## substitutional Si at the Pt site 1.0 Å below the surface of Si-terminated PtSi(011), c > a > b cell setting, Si does not stay on the site when relaxed
rev-vdW-DF2 results
Si height above the topmost atoms of the clean surface: -0.10 Å
off-center displacement of Si: 1.10 Å
nearest Si–Pt separation: 2.43 Å
d(Si–nearest Si): 2.51 Å
Si Bader charge: 0.52 e
largest shift in a host atom's position: 0.49 Å

## Si in place of one Ti atom 0.2 Å below the Si/Ti-terminated Ti5Si3(0001) surface
rev-vdW-DF2 results
remark: a whole plane shifted sideways, so it may depend on the slab's size
Si height above the topmost atoms of the clean surface: -0.47 Å
off-center displacement of Si: 0.42 Å
d(Si–nearest Si): 2.63 Å
nearest Si–Ti separation: 2.73 Å
Si Bader charge: -0.69 e
largest shift in a host atom's position: 0.35 Å

## RuAl(100) slab with one Si atom substituted at the Ru site 4.3 Å below its Al-terminated surface
rev-vdW-DF2 results
Si height above the topmost atoms of the clean surface: -4.33 Å
off-center displacement of Si: 0.02 Å
nearest Si–Al separation: 2.69 Å
nearest Si–Ru separation: 2.85 Å
Si Bader charge: -0.76 e
largest shift in a host atom's position: 0.17 Å

## Ta(110) with one Ta atom 4.6 Å below the surface replaced by Si
rev-vdW-DF2 results
Si height above the topmost atoms of the clean surface: -4.59 Å
off-center displacement of Si: 0.02 Å
nearest Si–Ta separation: 2.83 Å
Si Bader charge: -0.92 e
largest shift in a host atom's position: 0.07 Å